r2SCAN+rVV10 gives monolayer MoSe₂ capped with one WSSe layer (Se-W-S, S facing up) in AbA CaC stacking order (stacking sequence read from the bottom up, capital letters denote anions, lattice-matched by strain) (remark: not checked against measurements) an energy difference ΔE with respect to the AbA BcB stacking order of -1.22 meV per unit cell, an interlayer spacing d (between the facing atomic planes) of 3.299 angstrom, an electrostatic potential step Δφ across the slab (vacuum above minus below) of -630.7 mV, an interlayer shear frequency ω_S in the rigid-layer model of 15.4 cm^-1, a rigid-layer compressional mode frequency of 27.1 cm^-1 and a net number of electrons transferred per unit area from the lower layer to the upper layer of -2.23 ×10¹² cm⁻².

HSE06 at r2SCAN's lattice gives a gold–hydrogen defect pair (Au(Si)–Hᵢ) in elemental silicon-I (charge +1, C1 symmetry, local vibrational mode: the highest of 2, mainly a stretch of Au-H) a vibrational wavenumber in the harmonic approximation using a cell with 64 sites and a single k point of 1488 cm^-1.

DLPNO-CCSD(T)/CBS//B3LYP-D4 plus ωB97M-V/SMD solvation predicts that the aqueous reaction with reactants H₂O and Si(OH)₃(SiH₂OH) and products SiH₃(OH) and Si(OH)₄ (solutes in molecular (undissociated) form, 1 M in pure water, implicit solvation only) (remark: checked against only a few measurements) has a ΔG_rxn at 25 °C of -135.7 kJ mol⁻¹.

optB88-vdW//rev-vdW-DF2 predicts that single-atom C adsorbate on the Co(0001) facet (remark: the same calculation in rev-vdW-DF2 missed its lab check) has an energy of formation from CH₄(g) and H₂(g) of 1.88 eV.

hybrid DFT (HSE06) predicts that Be on C's site in 3C-SiC (F-43m) (charge +4, Be relaxed off the site, like an interstitial beside a vacancy) (remark: from a small supercell, whose images affect the defect strongly) has a d(Be–Si) for the 7th closest Si atom among the neighbours of Be and of its initial site of 4.03 angstrom and a k_stretch(Be–Si) for the 7th closest Si to Be among those adjacent to it or to its initial site of 1.1 eV/Å².

ωB97X-D3(BJ) predicts that gaseous BCl(OMe)⁺ (singlet, cation of: chloro(methoxo)boron) has a zero-point energy E_ZP of 1.293 eV, a lowest harmonic vibrational frequency of 46 cm^-1 and a highest normal-mode frequency (harmonic) of 3242 cm^-1.

HSE06 (partly with r2SCAN force constants) + T-matrix and Boltzmann transport gives nitrogen-site phosphorus in beta-trisilicon tetranitride (N(6h) site, q = 0, P relaxed off-center, defect concentration 1×10²⁰ cm⁻³) (remark: the same calculation in r2SCAN missed its lab check; may not be converged in the phonon mesh; this method makes the pure crystal's conductivity far too high) an in-plane (⊥ c) lattice thermal conductivity at 300 K of 81.5 W/m-K and a lattice thermal conductivity along the c axis at 300 K of 148 W/m-K.

r2SCAN-D4//ωB97X-D3(BJ) gives the gas-phase dissociative electron attachment e⁻ + furan → C4H3O (SMILES [c]1ccoc1) + H⁻ (remark: not checked against measurements) a thermodynamic threshold (T = 0 K) of 4.22 eV.

r2SCAN-D4//ωB97X-D3(BJ) predicts that the gas-phase dissociation SeCl(OMe) → Se(OMe) + Cl (remark: not checked against measurements) has an energy required to break the bond at T = 0 K of 2.69 eV.

optB88-vdW//rev-vdW-DF2 gives SiHCl₂ adsorbed on the CH₂CHCH₂-precovered Si-terminated CoSi₂(111) surface (6.3 CH₂CHCH₂/nm²) (supercell area of 1.12 nm²) (remark: the same calculation in rev-vdW-DF2 missed its lab check on clean surfaces; the surface itself rearranges; an adsorbed state may be short-lived; the search may have missed a lower arrangement of the layer; it binds differently on the clean surface) a change in adsorption energy relative to the clean surface (positive = weaker binding) of 2.01 eV.

RPBE//rev-vdW-DF2 predicts that the elementary step CHCHC* + * → CCHC* + H* on Rh(111) has an activation energy (E_a) relative to the adsorbed reactant state of 0.81 eV.

rev-vdW-DF2 predicts that removal of the CH₃C(CH₂)CHC(CH₂)CH₂ ligand from adsorbed Ru(CH₃C(CH₂)CHC(CH₂)CH₂) on Ru(10-15) to form Ru* + CH₃C(CH₂)CHC(CH₂)CH₂* (remark: this method missed its lab check; an earlier saddle may be higher; no saddle, and the path may rise further) has an activation energy along the proposed path, from the adsorbed reactant of 0.55 eV.

RPBE ΔSCF on r2SCAN+rVV10 geometries gives a surface Ni atom (bonded to 6 Al and 3 Ni, and to N of the adsorbate; level with the adsorbate-free surface's top heavy atom) beside reacted N2O (split into N2 (on Ni) and O (on Al and Ni)) on bare, unpassivated (110) NiAl (surface coverage 1.08 nm⁻²) (remark: its lab check passed, but had no case like this; other products may be lower) a Ni 2p3/2 binding energy (referenced to the Fermi level, calibrated to one measured line) of 852.99 eV and a Ni 2p3/2 CLS relative to the substrate component of 0.11 eV.

DFT (PBEsol) predicts that interstitial Mo in monoclinic HfO2 (P21/c) (in the lowest form on its migration path) (remark: a rival form or path lies close; the supercell may bias an open shell's anisotropy; not checked against measurements) has a lowest of the three principal elastic dipole components, charge +2, Fermi level pinned to the VBM (positive = lattice dilation) of -5.1 eV, an elastic dipole tensor, middle principal component, q = +2, E_F at VBM, positive if the defect expands the lattice of 12.5 eV and a most positive principal value of the elastic dipole tensor for charge state +2, Fermi level pinned at the VBM (positive for an expansive defect) of 20.6 eV.

a collision-limit estimate on CCSD(T)//PBE0-D3(BJ) gives the gas-phase reaction GaMe2(CH2Ph) → GaMe2 + CH2Ph (remark: not checked against measurements) a log10 k_∞ (s⁻¹), upper bound, 200 °C of -11.0, a log10 k_∞ (s⁻¹), upper bound, 300 °C of -5.7 and a log10 k_∞ (s⁻¹), upper bound, 400 °C of -1.9.

r2SCAN on r2SCAN+rVV10 geometries gives a C atom (bonded to H, 2 C and Mg; one of 8 alike) of intact adsorbed Mg(EtCp)2 on α-cristobalite SiO₂ (101) with silanol number α_OH = 4.9 nm⁻² (single silanols) (surface coverage 0.61 nm⁻²) a Bader effective charge of carbon in the ground state of -0.23 e, a Q_Bader of C (final state, incl. core-hole charge) of -1.30 e, a gain in QTAIM electron population of the adsorbate due to the core hole (exaggerates the charge transfer) of 0.07 and an initial-state ΔBE(C 1s) range across like atoms (max − min) of 0.27 eV.

PBEsol ΔSCF on HSE06 geometries gives an O atom (bonded to 1 Si at 1.64 Å and 1 Hf at 1.96 Å with an angle of 127°; 2.0 Å into the amorphous SiO2 from the SiO2/Hf0.5Zr0.5O2 interface nearest the channel's upper face) in a stack of Hf₀.₅Zr₀.₅O₂/SiO₂/Si(001) (remark: atoms' shifts narrowly missed their lab check; one small model of the interface; a final state kept from drawing electrons into an empty level) an O 1s BE shift (vs. mean line inside the a-SiO₂ on top of the channel) of -0.73 eV, a ΔE_init(O 1s) relative to the mean binding energy inside the a-SiO₂ on the channel's upper face of -0.18 eV and a final-state shift ΔE_final(O 1s) from the mean line inside the a-SiO₂ on the upper channel surface of -0.55 eV.

HSE06 on r2SCAN geometries predicts that an O atom (bonded to 1 In, 1 Ga and 2 Zn; 2.98 Å from the defect) at interstitial H (charge -1; as H on metal; nearest metals Zn at 1.6 Å, In at 1.9 Å, Zn at 2.6 Å, Ga at 3.0 Å and In at 3.3 Å) in amorphous form of InGaZnO₄ (remark: such values missed their lab check; a learned potential made the glass; usually not the lowest form at this charge) has a ¹⁷O quadrupole coupling C_Q (eQV_zz/h) of 2.33 MHz.

CCSD(T)//PBE0-D3(BJ) predicts that the gas-phase reaction Mo(CO)5(OH2) → Mo(CO)4(OH2) + CO has a bond dissociation enthalpy (BDE) at 298 K of 133.3 kJ mol⁻¹.

HISS gives interstitial fluorine in amorphous indium gallium zinc oxide (In:Ga:Zn = 2:2:1) (averaged over sites, E_F = CBM, ½F₂ reference) (remark: a learned potential made the glass; not checked against measurements) a defect formation energy, q = -1 of -3.85 eV.

r2SCAN+rVV10 gives rutile TiO2 with 1 Zn for Ti and 1 O vacancy in 8 formula units (lowest arrangement found, stress-free, space group Cm) (remark: not checked against measurements) an average Zn bond length of 1.997 angstrom, a shortest Zn–X bond (X = any bonded atom) of 1.979 angstrom, an effective coordination number (ECoN) of Zn of 5, a largest deviation of Zn from its ideal lattice site of 0.14 angstrom, an average Ti bond length of 1.931 angstrom and a shortest Ti–X bond (X = any bonded atom) of 1.745 angstrom.

r2SCAN+rVV10 gives the reaction Si-O + H2O → Si-OH + H-O of one molecule with one Si-O bond in amorphous Na₂Si₂O₅ network (on average for 3 bonds taken as representative) (remark: barely checked against measurements; a learned potential made the glass; probably about 0.2 eV too low, to judge by coupled cluster on molecules; the search is unsure in glasses with a metal; at some sites the attacked bond doesn't fully break; at some sites it includes a lasting rearrangement of the glass; at some sites a higher saddle may lie on the way) a TS energy (relative to the isolated molecule and bare glass) of 1.06 eV.

LC-ωPBE-D3(BJ)/SMD//B3LYP-D4 predicts that the aqueous cleavage of the Si-O bond of Si(OH)2(O⁻)-OSiH3 (a cluster model of SiO2 in an alkali) by water (associative pathway in pure water, 3 extra explicit H2O) (remark: this method missed its lab check; the change with temperature is unreliable) has a decadic logarithm of the Eyring–Polanyi rate per bond in s⁻¹ at 80 °C in neat water of 4.2 and a decadic logarithm of the Eyring–Polanyi rate per bond in s⁻¹ at 160 °C in neat water of 5.5.

PBE0-D3(BJ)//ωB97X-D3(BJ) predicts that dissociative attachment of a free electron to an isolated BeBr molecule producing Be and Br⁻ (remark: not checked against measurements) has a thermodynamic threshold (T = 0 K) of 0.16 eV.

DFT (r2SCAN) gives nitrogen-site copper in divanadium nitride (V₂N) (P-31m, No. 162) (most stable of the symmetry-inequivalent sites, chemical-potential limits from the pure elements or the onset of spontaneous vacancies, other compounds neglected) (remark: not checked against measurements) a heat of solution of bulk copper at the V-rich limit of 3.54 eV and a heat of solution of bulk copper at the N-rich limit of 6.82 eV.

a mean-field microkinetic model on rev-vdW-DF2 (worse than guessing on published processes) predicts that thermal ALD of MoSi2 on Si-terminated tetragonal MoSi2(112) from Mo(N(CH3)2)4, then SiH3N(CH3)2 (doses: 10 Pa for 2 s then 100 Pa for 10 s, with 5 s purges) (remark: this model missed its lab check; growth from the precursor alone may be false; the model has no sink for the precursor's carbon, so any that stays limits growth; saturation is unsure, as dense layers rebuild the surface; unlimited, CVD-like growth from an endless supply of gas, with solid Si3N4 favoured) has a net Mo GPC at 200 °C of 2.1 atoms/nm² and a net Si GPC at 200 °C of 4.2 atoms/nm².

RPBE + defect scattering theory predicts that an yttrium-on-aluminum antisite in YAl₂ (Fd-3m, No. 227) (remark: not checked against measurements) has a Δρ_0/c in the dilute limit of 49.1 μΩ cm per at.%.

LAK on r2SCAN geometries predicts that a Ga atom (neighbours O at 1.85, 1.85, 1.88 and 1.90 Å; nearest metal Ga at 2.95 Å; 4.99 Å from the defect) at an O vacancy (charge +1; the missing O was bonded to 3 Ga; nearest metals Ga at 1.7 Å, Ga at 2.1 Å, Ga at 2.4 Å, Ga at 3.2 Å and Ga at 3.4 Å) in amorphous form of Ga₂O₃ (remark: a learned potential made the glass; this form is never the stable one in HSE06) has a l = 0 component of the spin population in the atom's PAW augmentation sphere of 0.005 electrons, a n_p↑ − n_p↓ within the atomic PAW sphere of 0.003 electrons and a d-projected spin population within the atomic PAW sphere of 0.001 electrons.

DFT (r2SCAN) predicts that Ni₃Mg₂P (R-3m, No. 166) (remark: not checked against measurements) has a ballistic-limit conductance per cross-sectional area, current crossing the (0001) plane of 1.01 ×10¹⁵ S/m², a ballistic-limit conductance per cross-sectional area, current crossing the (10-10) plane of 0.542 ×10¹⁵ S/m², a ballistic-limit conductance per cross-sectional area, current crossing the (11-20) plane of 0.531 ×10¹⁵ S/m², a ballistic-limit conductance per cross-sectional area, current crossing the (10-11) plane of 0.588 ×10¹⁵ S/m² and a ballistic conductance per area, mean over all planes of 0.718 ×10¹⁵ S/m².

transition-state theory on PBEsol with r2SCAN+rVV10's prefactor predicts that a single Mo adatom on Sn-substituted Cu(111) (Sn in 1/4 of the top layer) (remark: not checked against measurements; functionals disagree on its spin; the added element's arrangement is assumed) has a single-path hopping rate in the most favourable direction at 25 °C of 54000 s⁻¹, a single-path hopping rate in the most favourable direction at 100 °C of 1.7e+06 s⁻¹, a single-path hopping rate in the most favourable direction at 250 °C of 8.9e+07 s⁻¹ and a single-path hopping rate in the most favourable direction at 400 °C of 7.9e+08 s⁻¹.

CCSD(T)//ωB97X-D3(BJ) predicts that the gas-phase dissociative ionization e⁻ + HfEt(NMe2) → Hf(NMe2) + C2H5⁺ + 2 e⁻ (remark: not checked against measurements; the spin-orbit correction may lower a closed shell slightly too much) has a thermodynamic threshold (T = 0 K) of 10.94 eV.

DFT (PBEsol) gives (Zn, Hf)-codoped w-AlN with Zn on 16.7% and Hf on 16.7% of cation sites (fully relaxed Al₃₂Zn₈Hf₈N₄₈ supercell, one special quasi-random structure) (remark: the same calculation in r2SCAN+rVV10 missed its lab check) a k_t^2 of 14.1 %.